## free-standing (001) slab of antipolar orthorhombic (Pbca) ZrO₂ with 6 cation layers, indexed on a 10.1 × 5.3 × 5.1 Å cell, bare, doped with 1 Ti for Zr per 53 Å² cell, dopants in the second cation layer
PBEsol on r2SCAN+rVV10 geometries results
remark: the same calculation in r2SCAN+rVV10 missed its lab check; includes a lasting rearrangement of the host
segregation energy from the film's middle (negative if favorable): -0.247 eV per Ti